First-principles data

With PET-OMat-S+D3(BJ) (machine-learned potential), we obtain for Sc$_2$BiSbTe$_6$ [Cm, no. 8] a formation enthalpy of -0.69 eV atom⁻¹. With DFT-PBEsol, we obtain for Ti$_2$FeCoNi$_2$GaAl [Pmm2, no. 25] a formation enthalpy of -0.56 eV atom⁻¹. With r2SCAN+rVV10, we obtain for GePbC [P-3m1, no. 164] a formation enthalpy of 0.82 eV atom⁻¹. With RPA@r2SCAN, we obtain for Cr$_3$Ir [Pm-3n, no. 223] a formation enthalpy of -0.07 eV atom⁻¹. Calculations on Zn$_5$HgSiO$_8$ [Immm, no. 71] with DFT (r2SCAN) yield a formation enthalpy of -1.58 eV atom⁻¹. With DFT (r2SCAN), we obtain for LaPtAu$_2$ [C2/c, no. 15] a formation enthalpy of -0.87 eV atom⁻¹. Calculations on Ga2Al4P3Sb3 [P-4m2] (P-4m2 order with 44% unlike pairs) with PET-MAD-S 1.6 (machine-learned potential) yield a formation enthalpy of -0.38 eV atom⁻¹. Calculations on Ba3Sr3Zn2CdSn3 [Imm2] with PET-OMAD-S (machine-learned potential) yield a formation enthalpy of -0.48 eV atom⁻¹. With PET-OMat-S (machine-learned potential), we obtain for Sr2Cu6Sn [C2/m] a formation enthalpy of -0.10 eV atom⁻¹. With DFT-PBEsol, we obtain for La$_6$FeCoC$_8$ [P-1, no. 2] a formation enthalpy of -0.24 eV atom⁻¹. Calculations on NbCo [Pmma] with MS-PBEl (remark: doubtful: it includes the strain energy of another functional's geometry) yield a formation enthalpy of -0.06 eV atom⁻¹. With DFT (r2SCAN), we obtain for Rh3Co5 [Pmm2] (remark: doubtful: it includes the strain energy of another functional's geometry) a formation enthalpy of 0.02 eV atom⁻¹. Calculations on Ru$_2$PdNi$_3$GeSi$_2$ [Amm2, no. 38] (33% unlike-species pairs, Amm2 ordering) with DFT-PBEsol yield a formation enthalpy of -0.50 eV atom⁻¹. Calculations on Sc$_3$GaO [C2/c, no. 15] with MACE-MPA-0 (machine-learned potential) yield a formation enthalpy of -1.47 eV atom⁻¹. With PET-OMat-S (machine-learned potential), we obtain for MgSnPAs [I2$_1$2$_1$2$_1$, no. 24] a formation enthalpy of -0.31 eV atom⁻¹. With TM, we obtain for Ti$_3$Si$_2$O [C2/m, no. 12] (remark: doubtful: it includes the strain energy of another functional's geometry) a formation enthalpy of -1.09 eV atom⁻¹.